First-principles data

Ba2Cu2HfS5 (C2/m) | r2SCAN+rVV10 | ΔE_f: -1.69 eV per atom
BiMgScSe4 (P2/m) | r2SCAN+rVV10 | ΔE_f: -1.20 eV per atom